Simulation summary

## Nb₅Zr (P2/m, No. 10), +1.5% strain along [010], no Poisson relaxation
MACE-MPA-0 (machine-learned potential) results
energy relative to the unstrained structure: 2.113 meV per atom
stress along the uniaxial loading direction (positive for tension): 2.332 GPa